Rb₃BAs₂ (space group Immm) by HSE06 => computed band gap 1.94 eV
TiTa6V12WS38 (space group P3) by HSE06 => computed band gap 0.00 eV
PrC₁₂Br₂ (space group Imma) by r²SCAN+rVV10 (remark: 4f levels left out) => computed band gap 0.00 eV
Mg₂CdS₃ (space group Cmc2₁) by r²SCAN+rVV10 => computed band gap 3.19 eV